At the ωB97X-D3(BJ) level, the gas-phase protolysis SiH(N(CH3)2)3 + HI → SiHI(N(CH3)2)2 + HN(CH3)2 shows a molar entropy of the transition structure for elementary step 2 of 2 on the singlet PES relative to the separated reactants (298 K, 1 bar) of -166.8 J/(mol K) and a ΔZPE‡ relative to separated reactants (singlet path, step 2 of 2) of 26.6 kJ mol⁻¹.
At the ωB97X-D3(BJ) level, the vapor-phase ligand metathesis of Ti(CH$_3$)$_2$I$_2$ with Al(CH$_3$)$_3$ giving Ti(CH$_3$)$_3$I and Al(CH$_3$)$_2$I shows a TS entropy at 298 K and 1 bar relative to the separated reactants, singlet path of -194.9 J/(mol K) and a change in zero-point energy from the separated reactants to the singlet-path transition state of 8.1 kJ mol⁻¹.
According to ωB97X-D3(BJ), the gas-phase ligand exchange Rh(acac)(cod) + Al(CH3)2Cl → Rh(cod)Cl + Al(acac)(CH3)2 (acac: acetylacetonate, cod: 1,5-cyclooctadiene) has a molar entropy of the transition structure for elementary step 2 of 2 on the singlet PES relative to the separated reactants (298 K, 1 bar) of -200.1 J/(mol K) and a ΔZPE‡ relative to separated reactants (singlet path, step 2 of 2) of 3.7 kJ mol⁻¹.
According to ωB97X-D3(BJ) (ωB97X-V for some structures), the vapor-phase ligand metathesis of MoBr$_4$ with Al(CH$_3$)$_3$ giving Mo(CH$_3$)Br$_3$ and Al(CH$_3$)$_2$Br has a transition-state entropy at 298 K and 1 bar relative to the separated reactants, triplet path, step 2 of 2 of -192.3 J/(mol K) and a change in zero-point energy from the separated reactants to the transition state of step 2 in the 2-step triplet path of 7.4 kJ mol⁻¹.
According to ωB97X-D3(BJ), the gas-phase ligand exchange Rh(EtCp)(CO)2 + AlCl3 → RhCl(CO)2 + Al(EtCp)Cl2 has a molar entropy of the transition structure for elementary step 2 of 2 on the singlet PES relative to the separated reactants (298 K, 1 bar) of -195.2 J/(mol K) and a ΔZPE‡ relative to separated reactants (singlet path, step 2 of 2) of 1.0 kJ mol⁻¹.
At the ωB97X-D3(BJ) level, the gas-phase oxidative addition MoI4 + N2H4 → Mo(NH2)2I4 shows a transition-state entropy at 298 K and 1 bar relative to the separated reactants, triplet path, step 2 of 2 of -168.4 J/(mol K) and a change in zero-point energy from the separated reactants to the transition state of step 2 in the 2-step triplet path of -2.6 kJ mol⁻¹.
According to ωB97X-D3(BJ), the reaction IrCl₃(g) + SiH₂Cl₂(g) → Ir(SiHCl₂)Cl₂(g) + HCl(g) has a transition-state entropy at 298 K and 1 bar relative to the separated reactants, triplet path, step 2 of 2 of -162.0 J/(mol K) and a change in zero-point energy from the separated reactants to the transition state of step 2 in the 2-step triplet path of -5.2 kJ mol⁻¹.
At the ωB97X-D3(BJ) level, the vapor-phase ligand metathesis of RhF$_6$ with In(CH$_3$)$_3$ giving Rh(CH$_3$)F$_5$ and In(CH$_3$)$_2$F shows a transition-state entropy at 298 K and 1 bar (relative to the separated reactants, quartet path, step 2 of 2) of -138.6 J/(mol K) and a zero-point contribution to the transition-state enthalpy (relative to the separated reactants, quartet path, step 2 of 2) of -11.4 kJ/mol.
At the ωB97X-D3(BJ) level, the gas-phase ligand-exchange reaction Nb(CH$_3$O)$_5$ + SiH$_3$N(CH$_3$)$_2$ → Nb(N(CH$_3$)$_2$)(CH$_3$O)$_4$ + SiH$_3$OCH$_3$ shows a molar entropy of the transition structure for elementary step 2 of 2 on the singlet PES relative to the separated reactants (298 K, 1 bar) of -211.0 J/(mol K) and a ΔZPE‡ relative to separated reactants (singlet path, step 2 of 2) of 7.1 kJ mol⁻¹.
According to ωB97X-D3(BJ) (ωB97X-V for some structures), the gas-phase oxidative addition Ru(cymene) + HF → RuH(cymene)F (cymene: p-cymene) has a molar entropy of the transition structure for elementary step 2 of 2 on the singlet PES relative to the separated reactants (298 K, 1 bar) of -149.6 J/(mol K) and a ΔZPE‡ relative to separated reactants (singlet path, step 2 of 2) of 0.8 kJ mol⁻¹.
According to ωB97X-D3(BJ), the gas-phase ligand exchange CoCp2 + Al(CH3)3 → Co(CH3)Cp + Al(CH3)2Cp (remark: spin-contaminated) has a transition-state entropy at 298 K and 1 bar (relative to the separated reactants, doublet path, step 1 of 2) of -189.5 J/(mol K) and a zero-point contribution to the transition-state enthalpy (relative to the separated reactants, doublet path, step 1 of 2) of 7.7 kJ/mol.
According to ωB97X-D3(BJ), the vapor-phase ligand metathesis of PtH(CH$_3$)(CO)$_2$ with SiH$_4$ giving PtH$_2$(CO)$_2$ and SiH$_3$CH$_3$ has a molar entropy of the transition structure for elementary step 1 of 2 on the singlet PES relative to the separated reactants (298 K, 1 bar) of -146.7 J/(mol K) and a ΔZPE‡ relative to separated reactants (singlet path, step 1 of 2) of 4.9 kJ mol⁻¹.